{"compound": "CaCu2Al3", "space_group": "Cmcm, no. 63", "method": "r²SCAN", "CIE 1976 lightness": 82, "color coordinate a*": 0.00, "CIELAB b*": -3, "C*": 3}
{"compound": "Y2In5Ge", "space_group": "Pmmm", "method": "r²SCAN", "elastic tensor component C11 [GPa]": 103, "elastic tensor component C12 [GPa]": 49.7, "elastic tensor component C13 [GPa]": 43.5, "elastic tensor component C22 [GPa]": 83.7, "elastic tensor component C23 [GPa]": 45.7, "elastic tensor component C33 [GPa]": 101}
{"compound": "Na2PuBr6", "space_group": "Pnnm, no. 58", "method": "r²SCAN+rVV10 shifted to the HSE06 gap", "calculated onset energy in excess of the band gap E_g [eV]": 0.05, "photon energy hν at the 10 per micron onset of direct absorption [eV]": 3.11, "α at 589 nm (direct transitions only) [per μm]": 0.00, "ideal PCE at 0.5 μm absorber thickness (direct transitions only) [%]": 15.8}
{"compound": "Ba3Al3Si2", "space_group": "Cmcm, no. 63", "method": "r²SCAN", "plasma energy [eV]": 2.01, "r.m.s. Fermi speed [×10⁵ m/s]": 3.95, "ρ·λ [×10⁻¹⁶ Ω m²]": 51.5, "plasma frequency along the direction where it is lowest [eV]": 1.16, "maximum plasma energy ħω_p [eV]": 2.96, "best-axis ρλ [×10⁻¹⁶ Ω m²]": 25.5}
{"compound": "LiUF5", "space_group": "I41/a, no. 88", "method": "r²SCAN+U", "net magnetic moment μ [μB/atom]": 0.29}
{"compound": "LaZn2Ga2", "space_group": "P4/nmm, no. 129", "method": "r²SCAN", "mean atoms-in-molecules (AIM) basin volume for La [Å^3]": 22.9, "mean atoms-in-molecules (AIM) basin volume for Zn [Å^3]": 17.3, "mean atoms-in-molecules (AIM) basin volume for Ga [Å^3]": 19.9}
{"compound": "Zr3Te2", "space_group": "I4/mmm, no. 139", "method": "r²SCAN+rVV10", "reflectivity at 450 nm [%]": 43, "reflectivity at 550 nm [%]": 40, "reflectivity at 633 nm [%]": 36, "reflectivity at 650 nm [%]": 35}
{"compound": "MgPdCuAu", "space_group": "Pmmm, no. 47", "method": "r²SCAN", "Pd 4d PDOS per atom integrated over occupied states": 9.6, "E_F-referenced center of mass of the occupied Pd 4d partial DOS [eV]": -3.15, "Cu 3d PDOS per atom integrated over occupied states": 9.8, "E_F-referenced center of mass of the occupied Cu 3d partial DOS [eV]": -2.73, "Au 5d PDOS per atom integrated over occupied states": 9.8, "E_F-referenced center of mass of the occupied Au 5d partial DOS [eV]": -5.22}